DFT results

[PBEsol ΔSCF on r2SCAN+rVV10 geometries] bare Cu(111) slab, surface Cu atom (bonded to 9 Cu, and to C of the adsorbate; 0.1 Å above the adsorbate-free surface's top heavy atom; one of 3 alike) beside the adsorbed product of the step Mo(CO)6 → Mo(CO)5* + CO*, 1.14 nm⁻² coverage (remark: its lab check passed, but had no case like this; the product may have lower forms): core-level Cu 2p3/2 binding energy (from the Fermi level, calibrated to one measured line) = 933.01 eV, core-level Cu 2p3/2 binding-energy shift (relative to the substrate's own line) = 0.20 eV